{"formula": "rhombohedral elemental potassium", "sg": "R-3m, no. 166", "xc": "PBE+D3(BJ)", "remark": "doubtful: it includes the strain energy of another functional's geometry", "energy relative to bcc [meV per atom]": -1.27}
{"formula": "dhcp La", "sg": "P63/mmc", "case": "started as P63/mmc", "xc": "GGA-PBE", "remark": "doubtful: it includes the strain energy of another functional's geometry", "energy relative to bcc [meV per atom]": -132.3}
{"formula": "cubic columbium", "sg": "Fm-3m, no. 225", "xc": "r²SCAN", "remark": "doubtful: it includes the strain energy of another functional's geometry", "energy relative to bcc [meV per atom]": 328.9}
{"formula": "Cs", "sg": "P63/mmc", "xc": "GGA-PBE", "remark": "doubtful", "energy relative to bcc [meV per atom]": -7.44}
{"formula": "fcc indium metal", "xc": "PW91", "remark": "doubtful: it includes the strain energy of another functional's geometry", "energy relative to bcc [meV per atom]": -7.28}
{"formula": "Mo", "sg": "Im-3m", "case": "started as Fmmm", "xc": "PET-OMat-S (machine-learned potential)", "energy relative to bcc [meV per atom]": -0.29}
{"formula": "Ta", "sg": "Pm-3n", "xc": "GGA-PBEsol", "remark": "doubtful: it includes the strain energy of another functional's geometry", "energy relative to bcc [meV per atom]": 45.33}